First-principles data

formula, space group, case, theory, remark, result, experiment
orthorhombic In1 Sc1 Te3, No. 36, "-4.5% strain along the [100] axis, no transverse cell relaxation", rev-vdW-DF2, doubtful: the gap is so narrow that the bands may be crossed or inverted, calculated lowest direct bandgap 0.290 eV, -
ilmenite CdSnO3, No. 148, uniaxial strain ∥ [1-100]: +1.2%, HSE06, -, me* 0.22 m_e, -
chalcopyrite CdSnAs2, -, (001)-plane biaxial strain: -1.5%, r²SCAN, -, E_strain 3.064 meV atom⁻¹; average in-plane stress (tensile positive) -1.089 GPa, -
alpha-quartz SiO2, -, -, HSE06+BSE, -, binding energy of the lowest zero-momentum exciton 1.240 eV; reflectance at 589 nm 5.267 %; index of refraction n for 589 nm light 1.596, "exciton binding energy = 0.6 eV (α-quartz, single crystal, approximate, absorption edge minus first exciton peak), refractive index = 1.543 (quartz, single crystal, at 755 nm)"
monoclinic Cl2 Hg1 Pb2 S2, No. 12, -, PBEsol, doubtful, directional harmonic mean hole mass ⟨1/mh*⟩⁻¹ 2.153 m_e, -
tetragonal Ga1 Pt6 Ta1, No. 123, -, PET-MAD-S 1.6 (machine-learned potential), -, softest optical mode frequency at q = 0 (negative if unstable) 79.16 cm⁻¹, -
RbKBrI, P4/mmm, -, PBEsol, -, atomic volume 42 A^3/atom, -
Ag3Pd3InSb, Imm2, -, r²SCAN+SOC, -, N(E) within ~0.2 eV of EF 0.357 states/eV per atom, -